First-principles data

InSe (space group C2/m, #12), ε_[001] = -4.5%, uniaxial; rVV10 (remark: doubtful: it relaxed to a cell whose proportions differ from the given one's by over 8%); total energy per atom referenced to zero strain 2.196 meV atom⁻¹; uniaxial stress (tension positive) -0.582 GPa
TeO2 (space group Fdd2, #43), +2% isotropic strain within the (001) plane; PET-MAD-S 1.6 (machine-learned potential); total energy per atom referenced to zero strain 4.465 meV atom⁻¹; mean in-plane stress (negative in compression) 2.194 GPa
AlB2-type ScB2 (space group P6/mmm), +0.8% biaxial strain in the (0001) plane; PET-OMat-S (machine-learned potential); total energy per atom referenced to zero strain 2.161 meV atom⁻¹; mean in-plane stress (negative in compression) 4.188 GPa
MgLuNO (space group P4/mmm, #123), +3% isotropic strain within the (110) plane; rev-vdW-DF2; total energy per atom referenced to zero strain 22.62 meV atom⁻¹; mean in-plane stress (negative in compression) 9.478 GPa
Zn2Si2PAs3 (space group C2), +1% biaxial strain in the (001) plane; PBEsol; total energy per atom referenced to zero strain 1.909 meV atom⁻¹; mean in-plane stress (negative in compression) 1.469 GPa
ε-SnAg3 (space group Pmmn, #59), +1% isotropic strain within the (001) plane; MACE-MPA-0 (machine-learned potential); total energy per atom referenced to zero strain 0.888 meV atom⁻¹; mean in-plane stress (negative in compression) 0.730 GPa
cubic ZnTe, sheared by +4.5% between the [001] and [110] axes; bond-order (force field); total energy per atom referenced to zero strain 4.528 meV atom⁻¹; shearing stress (τ) 1.164 GPa
PoGa2S4 (space group I4/m), +2.4% biaxial strain in the (001) plane; r²SCAN+rVV10; total energy per atom referenced to zero strain 3.800 meV atom⁻¹; mean in-plane stress (negative in compression) 1.000 GPa
4H-ZnS (space group P63mc), +2.25% shear strain between [1-100] and [11-20]; Stillinger-Weber (force field); total energy per atom referenced to zero strain 0.706 meV atom⁻¹; shearing stress (τ) 0.536 GPa
InKC2O6 (space group R-3, #148), +0.8% isotropic strain within the (0001) plane; PBEsol; total energy per atom referenced to zero strain 0.586 meV atom⁻¹; mean in-plane stress (negative in compression) 0.895 GPa
ZnCd3SeTe3 (space group R3m, #160), -2.25% biaxial strain in (10-10), no Poisson relaxation; r2SCAN; total energy per atom referenced to zero strain 10.94 meV atom⁻¹; mean in-plane stress (negative in compression) -2.561 GPa
InHg2AgSe4 (space group I-42m, #121), -3% biaxial strain in (001), no Poisson relaxation; PBEsol; total energy per atom referenced to zero strain 18.94 meV atom⁻¹; mean in-plane stress (negative in compression) -3.857 GPa
Ga2InYN4 (space group I-4, #82), -2.4% isotropic strain within the (001) plane; PET-OMat-S (machine-learned potential); total energy per atom referenced to zero strain 7.975 meV atom⁻¹; mean in-plane stress (negative in compression) -3.821 GPa
GaPtTa (space group F-43m, #216), ε_[110] = +1%, uniaxial; PET-OMAD-S (machine-learned potential); total energy per atom referenced to zero strain 1.057 meV atom⁻¹; uniaxial stress (tension positive) 1.908 GPa
Ta2Sr2O7 (space group Cmcm, #63), sheared by +1.12% between the [100] and [001] axes; SevenNet-l3i5+D3(BJ) (machine-learned potential); total energy per atom referenced to zero strain 0.507 meV atom⁻¹; shearing stress (τ) 1.024 GPa
GeSiO4 (space group Cmmm, #65), +1.6% biaxial strain in (010), no Poisson relaxation; r2SCAN; total energy per atom referenced to zero strain 10.40 meV atom⁻¹; mean in-plane stress (negative in compression) 12.50 GPa
Cs2PoBrCl5 (space group I4mm, #107), +3% biaxial strain in (100), no Poisson relaxation; r2SCAN; total energy per atom referenced to zero strain 4.524 meV atom⁻¹; mean in-plane stress (negative in compression) 0.634 GPa
W2Co3Al (space group Cmmm), -3.6% biaxial strain in the (001) plane; EAM (force field) (remark: doubtful: it relaxed to a cell whose proportions differ from the given one's by over 8%); total energy per atom referenced to zero strain 17.70 meV atom⁻¹; mean in-plane stress (negative in compression) -5.721 GPa
NbRh3 (space group Pm-3m), +1.5% biaxial strain in the (110) plane; PET-OMat-S (machine-learned potential); total energy per atom referenced to zero strain 9.901 meV atom⁻¹; mean in-plane stress (negative in compression) 6.978 GPa
post-perovskite MgGeO3, -1% isotropic strain within the (010) plane; SCAN; total energy per atom referenced to zero strain 3.291 meV atom⁻¹; mean in-plane stress (negative in compression) -5.237 GPa
Cd2Si2PSbAs2 (space group C2), -1% uniaxial strain along [010]; PET-MAD-S 1.6 (machine-learned potential); total energy per atom referenced to zero strain 0.496 meV atom⁻¹; uniaxial stress (tension positive) -0.609 GPa
Pd3Na2O4 (space group Immm, #71), ε_[001] = +2%, uniaxial; BLYP; total energy per atom referenced to zero strain 1.294 meV atom⁻¹; uniaxial stress (tension positive) 1.776 GPa
phi-In2Ag, -2% isotropic strain within the (001) plane; PET-MAD-S 1.6 (machine-learned potential); total energy per atom referenced to zero strain 4.131 meV atom⁻¹; mean in-plane stress (negative in compression) -1.512 GPa
CsClF6 (space group R-3m), -1% uniaxial strain along [11-20]; r²SCAN+rVV10; total energy per atom referenced to zero strain 0.080 meV atom⁻¹; uniaxial stress (tension positive) -0.159 GPa
SrSb2SnO6 (space group R3, #146), ε_[0001] = +1.5%, uniaxial; PBEsol; total energy per atom referenced to zero strain 0.233 meV atom⁻¹; uniaxial stress (tension positive) 0.297 GPa
In2Al2N3Sb (space group Pm), -1.5% biaxial strain in the (100) plane; HSE06 (remark: doubtful); total energy per atom referenced to zero strain 5.946 meV atom⁻¹
Al4GaPSb4 (space group R3m, #160), +2% isotropic strain within the (0001) plane; MACE-MPA-0 (machine-learned potential); total energy per atom referenced to zero strain 7.623 meV atom⁻¹; mean in-plane stress (negative in compression) 2.134 GPa
rock-salt SrO, ε_[001] = +2.25%, uniaxial; PET-OMat-S (machine-learned potential); total energy per atom referenced to zero strain 3.357 meV atom⁻¹; uniaxial stress (tension positive) 2.638 GPa
BeCd2Te3 (space group P3m1), +2.4% biaxial strain in the (0001) plane; PBEsol; total energy per atom referenced to zero strain 7.818 meV atom⁻¹; mean in-plane stress (negative in compression) 1.701 GPa
In2Al5As4Bi3 (space group R3m, #160), ε_[1-100] = -0.8%, uniaxial; PBEsol; total energy per atom referenced to zero strain 0.402 meV atom⁻¹; uniaxial stress (tension positive) -0.573 GPa
MgZn2Se3 (space group I-4m2), -3% biaxial strain in the (001) plane; r2SCAN; total energy per atom referenced to zero strain 9.994 meV atom⁻¹; mean in-plane stress (negative in compression) -2.297 GPa
h-BN (space group P63/mmc), +1.2% shear strain between [11-20] and [0001]; LDA; total energy per atom referenced to zero strain 0.023 meV atom⁻¹; shearing stress (τ) 0.073 GPa